DFT results

With transition-state theory on r2SCAN+rVV10, we obtain for the reaction O-H* + PH2(tBu) → O-PH(tBu)* + H2 (PH2(tBu) = (tert-butyl)phosphine) on NH2/OH/NH-terminated amorphous Si2N2O (1.7, 3.4 and 3.4 groups/nm², respectively) (1.18 nm² supercell, gas pressure 10 Pa) (remark: this method missed its lab check on sticking probabilities; its edge-sharing tetrahedra may be unusually reactive; one patch of a glass that a learned potential made; the slab has a lower form; with estimated vibrations) a log10 of net reaction events per site per second at 150 °C, disregarding competing reactions of -24.3, a log10 of net reaction events per site per second at 250 °C, disregarding competing reactions of -19.8, a log10 of net reaction events per site per second at 350 °C, disregarding competing reactions of -16.7 and a log10 of net reaction events per site per second at 450 °C, disregarding competing reactions of -14.4.
Calculations on a surface Zr atom (bonded to 6 O, and to F of the adsorbate; 1.6 Å below the adsorbate-free surface's top heavy atom; one of 2 alike) beside reacted ClF3 (split into ClF (on O and Zr) and 2 × F (on Zr)) on clean m-ZrO2(-111) (adsorbed at a surface density of 0.75 × 10¹⁴ per cm²) with r2SCAN ΔSCF on r2SCAN+rVV10 geometries (remark: its lab check passed, but had no case like this; other products may be lower; less sure for a transition metal in a compound) yield a XPS chemical shift of Zr 3d5/2 from the substrate component of 0.06 eV, a Zr 3d5/2 BE shift from the substrate line (initial-state part only) of -0.10 eV and a screening component of the substrate-referenced zirconium 3d5/2 binding-energy shift of 0.16 eV.
Calculations on a substrate-free layer, 1.24 nm thick, parallel to the (111) plane of Cu (copper) [Fm-3m, No. 225] (thickness: 6 atomic layers, top-side adsorbate: ordered F at 9 atoms/nm², temperature: 300 K, transport direction: [1-21]) with PBEsol on rescaled r2SCAN geometries (remark: not checked against measurements) yield a Sharvin conductance per unit width of 15.6 G₀/nm, a Sharvin conductance per unit area of 0.977 ×10¹⁵ S/m², a Sharvin conductance per unit area relative to the bulk value of 0.859, a σ/σ_bulk (same constant τ) of 0.705 and a ballistic conductance normalized to the clean-film value in the same crystallographic direction of 0.859.
With ωB97X-D3(BJ), we obtain for gaseous Mo(NtBu)F⁺ (triplet, cation of: (tert-butylimido)fluoromolybdenum) a zero-point energy of 3.514 eV.
Calculations on an interstitial Rh atom (Rh_i) in alpha-alumina (M_tot = 0 μ_B at q = +3, M_tot = 1 μ_B at q = +2, metastable state at q = +3) with r2SCAN (remark: such barriers missed their lab check, and real ones can be far lower) yield a Marcus activation energy for electron capture by the defect in charge state +3 of 1.51 eV, a classical hole capture barrier at charge +2 from the configuration coordinate diagram of 0.19 eV and a nonradiative hole capture barrier in the Marcus approximation, charge state +2 before capture of 0.14 eV.
With r2SCAN, we obtain for an O atom (bonded to 5 Zn; 2.52 Å from the defect) at interstitial H (charge -1; as H on metal; nearest metals Zn at 1.7 Å, Zn at 1.9 Å, Zn at 2.1 Å, Ga at 2.7 Å and Zn at 2.7 Å) in low-density amorphous InGaZnO4 (5.53 g/cm³) (remark: not checked against measurements; a learned potential made the glass; usually not the lowest form at this charge; without the cell's charged background, about 0.2 eV higher per unit of positive charge; with the core hole its sign may differ) an initial-state O 1s core-level binding energy shift relative to the O average in the defect-free film of 0.08 eV and a change in the atom's initial-state O 1s binding energy on introducing the defect of -0.31 eV.
With HSE06 on r2SCAN geometries, we obtain for an In atom (bonded to 6 O; 3.47 Å from the defect) at an O vacancy holding one H (charge +1; as H on metal; the missing O was bonded to 4 In; nearest metals In at 2.0 Å, In at 2.5 Å, In at 2.6 Å, In at 3.0 Å and In at 3.7 Å) in In2O3 in the amorphous phase (remark: such values missed their lab check, which had only other elements; a learned potential made the glass) a ¹¹⁵In nuclear quadrupole coupling constant (C_Q) of -179 MHz.
With ωB97M-V//r2SCAN+rVV10, we obtain for the reaction [C4H9S]* + HfCp2Me2 → Me* + [C4H9S]Hf(C5H5)2Me (HfCp2Me2 = bis(cyclopentadienyl)dimethylhafnium) at a full inhibitor layer of butanethiol (bound by BuSH + OH* → C4H9S* + H2O; 3.3 per nm²), less one molecule per cell, on a-HfO2 with an OH site density of 6.7 sites/nm² (cell footprint 1.19 nm²) (remark: not checked against measurements; an unconfirmed saddle; one patch of a glass that a learned potential made) a transition-state energy relative to the separated reactants of 0.17 eV and an E_a from the adsorbed state of 1.11 eV.
With LC-ωPBE-D3(BJ)/SMD//B3LYP-D4, we obtain for H3O⁺-mediated Si–N hydrolysis in the SiN_x cluster model Si(NH2)2F-NH2 in aqueous acid (1 M etchant, 3 more waters treated explicitly, associative channel) (remark: this method missed its lab check; ωB97M-V's Si-N barriers are far below those from measured etch rates) a ΔG‡ at 25 °C (maximum rise in G from the reactants or any prior on- or off-path minimum) of 42.9 kJ/mol and a per-bond log10 TST rate (rate in s⁻¹) for 1 M etchant at T = 25 °C of 5.3.
Calculations on cleavage of the RhF4–F bond in gas-phase RhF5 with r2SCAN-D4//ωB97X-D3(BJ) (remark: not checked against measurements) yield a dissociation energy at 0 K of 1.85 eV.
With ωB97X-D3(BJ), we obtain for gaseous ScCl2(OMe)⁻ (doublet, anion of: dichloro(methoxo)scandium) a zero-point energy of 1.158 eV, a lowest harmonic vibrational frequency of 42 cm⁻¹ and a largest harmonic wavenumber of 2990 cm⁻¹.
With r2SCAN, we obtain for C on the Si site paired with C on the Si site (CSi–CSi) in alpha-quartz silica (charge +1, C1 symmetry, local vibrational mode: the 5th highest of 5, mostly of atoms other than the defect's C and C) (remark: its lab check passed, but had no case like this; may lie within the host's longitudinal optical band) a harmonic frequency of 1239 cm⁻¹.